Computed values

CIN in Pmmn / rev-vdW-DF2 / formation energy 0.4 eV atom⁻¹ [expt.: CIN (R3m): formation enthalpy 166.2 kJ/mol (298 K)]
PtNiFe2Ge8 in Immm / DFT-r2SCAN / formation energy 0.1 eV atom⁻¹
Ba2AlNbO6 in Fm-3m / DFT-HSE06 (remark: doubtful: it includes the strain energy of another functional's geometry) / formation energy -3.1 eV atom⁻¹
Ti3Pt4 in I4/mmm / DFT-r2SCAN / formation energy -0.9 eV atom⁻¹
CuLaGe in P6_3/mmc / DFT-r2SCAN / formation energy -0.8 eV atom⁻¹
Cd3Au4Mn in I4/mmm / DFT-r2SCAN (remark: doubtful: it includes the strain energy of another functional's geometry) / formation energy -0.2 eV atom⁻¹
ZrN in P-62m / MS0 / formation energy -1.5 eV atom⁻¹ [expt.: ZrN (B1, Fm-3m): formation enthalpy -365.5 kJ/mol]
VTi5 in Amm2 / DFT-r2SCAN / formation energy 0.1 eV atom⁻¹
Ni4CoPtFe2 in P4/mmm / DFT (LDA) / formation energy -0.1 eV atom⁻¹
PbZr2SrBa2O9 in P-3m1 / DFT-r2SCAN / formation energy -3.1 eV atom⁻¹
FeCo2Ni5 in Cmmm / BEEF-vdW (remark: doubtful: it includes the strain energy of another functional's geometry) / formation energy 0.0 eV atom⁻¹
LaAg5S4 in C2/m / r2SCAN-L / formation energy -0.7 eV atom⁻¹